[DFT (r2SCAN)] CePuMg2Hg4 in R-3m: product of resistivity and electron mean free path along the least favourable axis = 25.7 ×10⁻¹⁶ Ω m²
[DFT (r2SCAN)] Ba2Zn3In5 in Ibam: product of resistivity and electron mean free path along the least favourable axis = 22.5 ×10⁻¹⁶ Ω m²
[DFT (r2SCAN)] Mg2Zr2Rh3 in R-3m: product of resistivity and electron mean free path along the least favourable axis = 22.5 ×10⁻¹⁶ Ω m²
[DFT (r2SCAN)] NiCoPd2Te6 in R3, #146: product of resistivity and electron mean free path along the least favourable axis = 24.2 ×10⁻¹⁶ Ω m², charge-current spin polarization Pj = 45 %